When KIn(SO4)2 in #148 is calculated with r2SCAN, the ρ is 3.51 g cm⁻³, the energy relative to competing phases is -35 meV/atom and the cohesive energy is 4.42 eV/atom.
When TlCrGeS4 in #6 is calculated with r2SCAN, the ρ is 4.68 g cm⁻³, the energy relative to competing phases is 52 meV/atom and the cohesive energy is 3.68 eV/atom.
We ran r2SCAN on ZrSi2-type LuGe2 and found that its ρ is 8.88 g cm⁻³, its energy relative to competing phases is 8 meV/atom, its cohesive energy is 4.62 eV/atom and its D(EF) is 0.38 per eV per atom.
We ran PBEsol on lithium indium sulfide in #65 and found that its ρ is 3.27 g cm⁻³. In the lab, LiInS2 (Pna21) shows a density of 3.44 g/cm³ (single crystal, annealed, rose-coloured).
When ScMnB2 in #62 is calculated with r2SCAN, the ρ is 4.71 g cm⁻³, the cohesive energy is 5.52 eV/atom and the D(EF) is 0.305 per eV per atom.
We ran r2SCAN on CsTaI6 in #148 and found that its ρ is 5.08 g cm⁻³, its energy relative to competing phases is 13 meV/atom and its cohesive energy is 2.90 eV/atom.
We ran r2SCAN on CsLaO2 in #166 and found that its ρ is 5.94 g cm⁻³, its energy relative to competing phases is -70 meV/atom and its cohesive energy is 5.37 eV/atom.
When PbCdF4 in #166 is calculated with r2SCAN, the ρ is 7.27 g cm⁻³, the energy relative to competing phases is 25 meV/atom and the cohesive energy is 3.73 eV/atom.
When NbO2(CNO) in #1 is calculated with r²SCAN+rVV10, the ρ is 3.15 g cm⁻³ and the cohesive energy is 5.81 eV/atom.
We ran r²SCAN+rVV10 on Tl3SbS3 in #160 (spin-unpolarized) and found that its ρ is 7.13 g cm⁻³ and its cohesive energy is 3.15 eV/atom.
When Tl2CuScCl6 in Fm-3m is calculated with r2SCAN, the ρ is 4.89 g cm⁻³ and the cohesive energy is 3.56 eV/atom.
When TiO2 in Pmmn is calculated with r²SCAN+D4, the ρ is 3.99 g cm⁻³ and the energy relative to competing phases is 66 meV/atom. As measured, TiO2 (rutile, P42/mnm) has a density of 4.25 g/cm³.